Simulation summary

LaPuOF<sub>5</sub> (P-6m2)
functional: r²SCAN
density: 8.05 g/cc
cohesive energy per atom: 5.86 eV atom⁻¹

ThUCu2Ga6 (P4mm)
functional: GGA-PBE
density: 9.10 g/cc
formation energy with respect to competing phases: 33 meV atom⁻¹
cohesive energy per atom: 3.85 eV atom⁻¹
DOS(E<sub>F</sub>): 0.86 per eV per atom

Nb2SiTe4 (P21/c)
functional: GGA-PBE
density: 5.93 g/cc
formation energy with respect to competing phases: -32 meV atom⁻¹
cohesive energy per atom: 4.53 eV atom⁻¹

LaGdCuO4 (Cmcm)
functional: r²SCAN
density: 7.39 g/cc
formation energy with respect to competing phases: 11 meV atom⁻¹
cohesive energy per atom: 6.18 eV atom⁻¹

MnNi2P2 (P21/m)
functional: r²SCAN+rVV10
density: 5.68 g/cc
cohesive energy per atom: 4.54 eV atom⁻¹
DOS(E<sub>F</sub>): 0.518 per eV per atom

MgFe<sub>5</sub>As<sub>3</sub> (P4/nmm)
functional: r²SCAN
density: 6.64 g/cc
formation energy with respect to competing phases: 72 meV atom⁻¹
cohesive energy per atom: 3.87 eV atom⁻¹
DOS(E<sub>F</sub>): 0.50 per eV per atom

Zr<sub>2</sub>Hg<sub>3</sub>Ge<sub>2</sub>Te<sub>2</sub> (I4/mmm)
functional: r²SCAN
density: 8.90 g/cc
cohesive energy per atom: 3.37 eV atom⁻¹
DOS(E<sub>F</sub>): 0.231 per eV per atom

cubic perovskite PbMoO<sub>3</sub> (Pm-3m)
functional: r²SCAN+rVV10
density: 9.12 g/cc
formation energy with respect to competing phases: 83 meV atom⁻¹
cohesive energy per atom: 5.30 eV atom⁻¹
DOS(E<sub>F</sub>): 0.30 per eV per atom

VMoOsB<sub>6</sub> (P3m1), spin-unpolarized
functional: r²SCAN
density: 8.46 g/cc
cohesive energy per atom: 6.64 eV atom⁻¹
DOS(E<sub>F</sub>): 0.25 per eV per atom

OsSi<sub>3</sub>P<sub>3</sub>H (Cmc2<sub>1</sub>)
functional: r²SCAN
density: 5.05 g/cc
formation energy with respect to competing phases: 76 meV atom⁻¹
cohesive energy per atom: 4.60 eV atom⁻¹

Li<sub>3</sub>Y<sub>3</sub>NiSi<sub>2</sub> (P-62m)
functional: r²SCAN
density: 3.73 g/cc
cohesive energy per atom: 3.88 eV atom⁻¹

MgV2O4 (I41/a)
functional: r²SCAN+U
density: 4.22 g/cc
formation energy with respect to competing phases: -37 meV atom⁻¹
measured: MgV2O4 (magnesiocoulsonite, Fd-3m): density = 4.31 g/cm³

CsCu3Te2 (P-3m1)
functional: r²SCAN+rVV10
density: 4.85 g/cc
formation energy with respect to competing phases: 154 meV atom⁻¹
cohesive energy per atom: 3.31 eV atom⁻¹

BaMo(PO<sub>4</sub>)<sub>2</sub> (C2/m)
functional: r²SCAN
density: 4.13 g/cc
cohesive energy per atom: 5.69 eV atom⁻¹

germanium(II) fluoride (Cmc2<sub>1</sub>)
functional: r²SCAN
density: 2.95 g/cc
formation energy with respect to competing phases: 54 meV atom⁻¹
cohesive energy per atom: 4.01 eV atom⁻¹
measured: GeF2 (P212121): cohesive energy = 4.19 eV per atom (heats of formation); GeF2 (orthorhombic, P212121): density = 3.64 g/cm³ (298 K)

BaSiO<sub>2</sub>S (Pna2<sub>1</sub>)
functional: r²SCAN+rVV10
density: 3.80 g/cc
cohesive energy per atom: 5.91 eV atom⁻¹

strontium dibromide (C2/m)
functional: r²SCAN
density: 3.85 g/cc
cohesive energy per atom: 3.88 eV atom⁻¹
measured: SrBr2 (P4/n): density = 4.22 g/cm³ (288 to 298 K), cohesive energy = 263.6 kcal/mol

BaAu2Se2 (C2/c)
functional: r²SCAN+rVV10
density: 7.93 g/cc
formation energy with respect to competing phases: 22 meV atom⁻¹
cohesive energy per atom: 4.02 eV atom⁻¹

Ce<sub>3</sub>U<sub>2</sub>O<sub>10</sub> (R-3m)
functional: r²SCAN+U
density: 8.64 g/cc
formation energy with respect to competing phases: 27 meV atom⁻¹
DOS(E<sub>F</sub>): 0.49 per eV per atom

Na<sub>2</sub>Ni<sub>5</sub>Co<sub>2</sub>O<sub>14</sub> (C2)
functional: r²SCAN+rVV10
density: 4.84 g/cc
formation energy with respect to competing phases: 13 meV atom⁻¹
cohesive energy per atom: 4.55 eV atom⁻¹

SrTh<sub>2</sub>O<sub>2</sub>N<sub>2</sub> (R-3m)
functional: r²SCAN+rVV10
density: 8.81 g/cc
formation energy with respect to competing phases: 46 meV atom⁻¹
cohesive energy per atom: 6.96 eV atom⁻¹

LaFeO<sub>4</sub> (I4<sub>1</sub>/amd)
functional: GGA-PBE
density: 4.68 g/cc
formation energy with respect to competing phases: -54 meV atom⁻¹
cohesive energy per atom: 5.73 eV atom⁻¹

Mn3Fe3Al2C (R3m)
functional: r²SCAN
density: 6.19 g/cc
formation energy with respect to competing phases: 65 meV atom⁻¹
cohesive energy per atom: 4.39 eV atom⁻¹
DOS(E<sub>F</sub>): 0.43 per eV per atom

La<sub>2</sub>Pt<sub>3</sub>Ge (P6<sub>3</sub>/mmc)
functional: r²SCAN
density: 12.96 g/cc
formation energy with respect to competing phases: 104 meV atom⁻¹
cohesive energy per atom: 5.88 eV atom⁻¹
DOS(E<sub>F</sub>): 0.43 per eV per atom

Mg2Ti2NbN5 (Pnma)
functional: r²SCAN
density: 5.17 g/cc
formation energy with respect to competing phases: -12 meV atom⁻¹
cohesive energy per atom: 5.89 eV atom⁻¹

BaZnSb<sub>2</sub> (I4/mmm)
functional: GGA-PBE
density: 6.04 g/cc
formation energy with respect to competing phases: 6 meV atom⁻¹
cohesive energy per atom: 2.71 eV atom⁻¹
DOS(E<sub>F</sub>): 0.18 per eV per atom
measured: density = 6.12 g/cm³ (SrZnBi2 type, single crystal, X-ray density, X-ray diffraction)

V<sub>8</sub>O<sub>7</sub>F<sub>2</sub> (P-3m1)
functional: r²SCAN+rVV10
density: 5.43 g/cc
cohesive energy per atom: 5.99 eV atom⁻¹

TiCoBe4 (Cmmm), no spin
functional: r²SCAN
density: 4.06 g/cc
cohesive energy per atom: 4.30 eV atom⁻¹
DOS(E<sub>F</sub>): 0.63 per eV per atom

lithium aluminum nitride (I-42d)
functional: r²SCAN
density: 2.39 g/cc
formation energy with respect to competing phases: 48 meV atom⁻¹
cohesive energy per atom: 3.93 eV atom⁻¹
measured: Li3AlN2 (cubic, Ia-3): density = 2.33 g/cm³ (experimental)

Tb<sub>3</sub>NiAl<sub>5</sub> (P-62m)
functional: r²SCAN
density: 6.02 g/cc
formation energy with respect to competing phases: 81 meV atom⁻¹
DOS(E<sub>F</sub>): 0.62 per eV per atom

FeRuTe4 (P2/m)
functional: r²SCAN
density: 8.32 g/cc
formation energy with respect to competing phases: 20 meV atom⁻¹
cohesive energy per atom: 3.56 eV atom⁻¹

Sr2NiRuO6 (I4/m)
functional: r²SCAN+U
density: 5.96 g/cc
formation energy with respect to competing phases: 8 meV atom⁻¹
DOS(E<sub>F</sub>): 0.48 per eV per atom